First-principles data

According to DFT-PBEsol, the (100) surface of Ni3Sn2 in Pnma (10.6 Å film) has a D(E) averaged from about 0.2 eV below to about 0.2 eV above E_F of 0.664 states/eV per atom.
At the DFT-PBE level, a (100)-oriented LaRhGe3 surface in I4mm (8.9 Å slab) (remark: doubtful) shows a D(E) averaged from about 0.2 eV below to about 0.2 eV above E_F of 0.475 states/eV per atom.
According to DFT-PBEsol, a (100)-oriented lanthanum nickel borocarbide surface in I4/mmm (3.8 Å slab) has a D(E) averaged from about 0.2 eV below to about 0.2 eV above E_F of 0.593 states/eV per atom.
According to r2SCAN+rVV10, the (100) surface of ThFe2CSi in Cmcm (7.7 Å film) has a D(E) averaged from about 0.2 eV below to about 0.2 eV above E_F of 0.631 states/eV per atom, a spin polarization P close to the Fermi level of -28.32 % and a maximum spin magnetic moment on a single atom of 1.784 μ_B.
At the DFT-PBE level, a (110)-oriented AuIn2 surface in Fm-3m (4.7 Å slab) shows a D(E) averaged from about 0.2 eV below to about 0.2 eV above E_F of 0.557 states/eV per atom.
According to DFT (r2SCAN), a (110)-oriented RuIrSi2 surface in P4/mmm (19.0 Å slab) has a D(E) averaged from about 0.2 eV below to about 0.2 eV above E_F of 0.399 states/eV per atom.
According to vdW-DF-C09, a two-dimensional structure of NbSn3S8 in P-3m1 (layer count 1) has a D(E) averaged from about 0.2 eV below to about 0.2 eV above E_F of 0.353 states/eV per atom.
According to DFT-PBEsol, a (11-20)-oriented NiCu surface in P-6m2 (3.7 Å slab) has a D(E) averaged from about 0.2 eV below to about 0.2 eV above E_F of 1.596 states/eV per atom.
At the DFT (LDA) level, YCu2 in Imma shows a D(E) averaged from about 0.2 eV below to about 0.2 eV above E_F of 0.611 states/eV per atom.
At the DFT-PBE level, a (110)-oriented ordered PdGe0.5Si0.5 surface in P4/mmm (4.3 Å slab) (remark: doubtful) shows a D(E) averaged from about 0.2 eV below to about 0.2 eV above E_F of 0.418 states/eV per atom.
According to DFT-PBEsol, a (001)-oriented IrPtSi2 surface in P2_1/m (12.1 Å slab) has a D(E) averaged from about 0.2 eV below to about 0.2 eV above E_F of 0.307 states/eV per atom.
According to PBE+rVV10L, the (010) surface of VWSi4 in Cmmm (3.9 Å film) has a D(E) averaged from about 0.2 eV below to about 0.2 eV above E_F of 1.189 states/eV per atom.
According to DFT (r2SCAN), the (110) surface of Ti2CN in P4/mmm (6.4 Å film) has a D(E) averaged from about 0.2 eV below to about 0.2 eV above E_F of 0.294 states/eV per atom.
According to DFT-PBEsol, the (100) surface of MnP-type NiSi in Pnma (7.7 Å film) has a D(E) averaged from about 0.2 eV below to about 0.2 eV above E_F of 0.578 states/eV per atom.
According to DFT-PBEsol, a (11-20)-oriented Li4Ag2InBi surface in R3m (7.0 Å slab) has a D(E) averaged from about 0.2 eV below to about 0.2 eV above E_F of 0.293 states/eV per atom.
According to DFT (r2SCAN), CuZnSTe in R3m has a D(E) averaged from about 0.2 eV below to about 0.2 eV above E_F of 0.390 states/eV per atom and an average v_F of 4.769 10⁵ m/s.
At the DFT-PBEsol level, a (100)-oriented sodium iron arsenide surface in P4/nmm (9.7 Å slab) (remark: doubtful) shows a D(E) averaged from about 0.2 eV below to about 0.2 eV above E_F of 0.884 states/eV per atom.
According to DFT-PBEsol, a (001)-oriented rock-salt cadmium oxide surface (7.0 Å slab) has a D(E) averaged from about 0.2 eV below to about 0.2 eV above E_F of 0.071 states/eV per atom.
At the DFT-PBEsol level, a (11-20)-oriented MnZnO2 surface in P-6m2 (7.1 Å slab) (remark: not the ground state) shows a D(E) averaged from about 0.2 eV below to about 0.2 eV above E_F of 0.148 states/eV per atom, a spin polarization P close to the Fermi level of 73.63 % and a maximum spin magnetic moment on a single atom of 4.282 μ_B.
At the DFT-PBEsol level, a thin (10-10)-oriented layer of RhBi (thickness ~7 Å, Zn replacing the outermost Bi atoms) (remark: doubtful) shows a D(E) averaged from about 0.2 eV below to about 0.2 eV above E_F of 0.532 states/eV per atom.
According to RPBE, a (10-10)-oriented ordered Ga0.5Al0.5 surface in R-3m (6.7 Å slab) (remark: doubtful) has a D(E) averaged from about 0.2 eV below to about 0.2 eV above E_F of 0.340 states/eV per atom.
At the AM05 level, WRuO4 in Cmmm shows a D(E) averaged from about 0.2 eV below to about 0.2 eV above E_F of 0.495 states/eV per atom.
According to DFT (r2SCAN), a (11-20) film of WC (about 9 Å thick, with As for the outermost C) has a D(E) averaged from about 0.2 eV below to about 0.2 eV above E_F of 0.435 states/eV per atom.
At the DFT (r2SCAN) level, a thin (100)-oriented layer of AuAl (thickness ~13 Å, Tl replacing the outermost Al atoms) shows a D(E) averaged from about 0.2 eV below to about 0.2 eV above E_F of 0.371 states/eV per atom.
At the rev-vdW-DF2 level, HfSeTe in P3m1 shows a D(E) averaged from about 0.2 eV below to about 0.2 eV above E_F of 0.154 states/eV per atom and an average v_F of 3.575 10⁵ m/s.
According to DFT-PBE, a (11-20)-oriented trigonal barium disilicide surface (10.2 Å slab) has a D(E) averaged from about 0.2 eV below to about 0.2 eV above E_F of 0.311 states/eV per atom.
At the DFT-PBEsol level, the (111) surface of PdMg3 in Pm-3m (7.2 Å film) (remark: doubtful) shows a D(E) averaged from about 0.2 eV below to about 0.2 eV above E_F of 0.526 states/eV per atom.
According to DFT (LDA), Cu3Sn in Pmmn has a D(E) averaged from about 0.2 eV below to about 0.2 eV above E_F of 0.279 states/eV per atom.
At the DFT-PBEsol level, a two-dimensional structure of HfSnS2Te2 in Pm (layer count 1) shows a D(E) averaged from about 0.2 eV below to about 0.2 eV above E_F of 0.237 states/eV per atom.
According to PBE+rVV10L, a (10-10)-oriented NiAs-type titanium monosulfide surface (8.5 Å slab) has a D(E) averaged from about 0.2 eV below to about 0.2 eV above E_F of 1.216 states/eV per atom.
According to DFT-PBE, a thin (110)-oriented layer of HfPd2 (with a thickness of about 10 Å) has a D(E) averaged from about 0.2 eV below to about 0.2 eV above E_F of 0.548 states/eV per atom.
At the DFT (LDA) level, a thin (101)-oriented layer of Sr-122 (with a thickness of about 8 Å) (remark: doubtful) shows a D(E) averaged from about 0.2 eV below to about 0.2 eV above E_F of 0.917 states/eV per atom.